Simulation summary

PET-OMat-S (machine-learned potential) predicts that CoNiAl$_{2}$ (space group Pm, monoclinic) (-0.8% biaxial strain in the (001) plane) has an E$_{strain}$ of 1.517 meV per atom and a half-trace of the in-plane stress tensor (compression negative) of -2.513 GPa.
PBEsol gives AgNbO$_{3}$ (space group Cmcm, orthorhombic) (+0.5% uniaxial strain along [001]) an E$_{strain}$ of 0.242 meV per atom and a uniaxial stress (+ tensile, − compressive) of 1.535 GPa.
MACE-MPA-0 (machine-learned potential) gives Cd$_{5}$Zn$_{5}$S$_{2}$Te$_{8}$ (space group Cm, monoclinic) (+1% biaxial strain in the (100) plane) an E$_{strain}$ of 1.507 meV per atom and a half-trace of the in-plane stress tensor (compression negative) of 0.766 GPa.
PET-OMat-S (machine-learned potential) predicts that Sc$_{2}$InAlN$_{4}$ (space group C2/m, monoclinic) (+2.25% shear strain between [010] and [100]) has an E$_{strain}$ of 1.407 meV per atom and a shear stress σ$_{s}$ of 1.787 GPa.
GFN1-xTB (tight binding) predicts that wurtzite GaN (space group P6$_{3}$mc, hexagonal) (+1% uniaxial strain along [1-100]) has an E$_{strain}$ of 0.597 meV per atom and a uniaxial stress (+ tensile, − compressive) of 1.466 GPa.
SevenNet-l3i5 (machine-learned potential) gives RuCo$_{3}$NiSi$_{10}$ (space group Imm2, orthorhombic) (+3% biaxial strain in the (001) plane, other dimensions held) (remark: doubtful: it relaxed to a cell whose proportions differ from the given one's by over 8%) an E$_{strain}$ of 24.24 meV per atom and a half-trace of the in-plane stress tensor (compression negative) of 9.058 GPa.
MACE-MPA-0+D3(BJ) (machine-learned potential) gives monoclinic Ga$_{2}$O$_{3}$ (-1.2% biaxial strain in the (001) plane) an E$_{strain}$ of 3.096 meV per atom and a half-trace of the in-plane stress tensor (compression negative) of -3.873 GPa.
SevenNet-0 (machine-learned potential) gives cotunnite-type SrH$_{2}$ (space group Pnma, orthorhombic) (-3.6% biaxial strain in the (001) plane) an E$_{strain}$ of 8.765 meV per atom and a half-trace of the in-plane stress tensor (compression negative) of -2.697 GPa.
SevenNet-l3i5 (machine-learned potential) predicts that MgScGaO$_{4}$ (space group R3m, rhombohedral) (+3% biaxial strain in the (0001) plane, other dimensions held) has an E$_{strain}$ of 21.73 meV per atom and a half-trace of the in-plane stress tensor (compression negative) of 9.321 GPa.
rigid-ion Morse (force field) predicts that SnSiO4 (space group Cmmm) (-4.5% biaxial strain in the (100) plane) has an E$_{strain}$ of 59.54 meV per atom and a half-trace of the in-plane stress tensor (compression negative) of -22.48 GPa.
MACE-MPA-0 (machine-learned potential) gives Mn$_{2}$AuIn (space group P4/mmm, tetragonal) (+1% biaxial strain in the (110) plane) an E$_{strain}$ of 1.741 meV per atom and a half-trace of the in-plane stress tensor (compression negative) of 1.577 GPa.
PBEsol gives LaZn$_{2}$Pt$_{3}$ (space group Cmmm, orthorhombic) (-0.8% uniaxial strain along [010]) an E$_{strain}$ of 0.382 meV per atom and a uniaxial stress (+ tensile, − compressive) of -0.794 GPa.
GFN1-xTB (tight binding) gives MnP-type NiSi (+1% uniaxial strain along [010]) (remark: doubtful: it relaxed to a cell whose proportions differ from the given one's by over 8%) an E$_{strain}$ of 0.309 meV per atom and a uniaxial stress (+ tensile, − compressive) of 0.447 GPa.
PBEsol predicts that In$_{2}$S$_{2}$Se (space group Cc, monoclinic) (-3% biaxial strain in the (001) plane) has an E$_{strain}$ of 19.22 meV per atom and a half-trace of the in-plane stress tensor (compression negative) of -4.387 GPa.
PET-OMAD-S+D3(BJ) (machine-learned potential) gives Pb2HfTiO6 (space group I4mm) (+2% biaxial strain in the (100) plane, other dimensions held) an E$_{strain}$ of 9.612 meV per atom and a half-trace of the in-plane stress tensor (compression negative) of 5.638 GPa.
r2SCAN gives Ba$_{2}$LaCu$_{2}$TlO$_{7}$ (space group Pmm2, orthorhombic) (-0.5% uniaxial strain along [001]) an E$_{strain}$ of 0.197 meV per atom and a uniaxial stress (+ tensile, − compressive) of -0.653 GPa.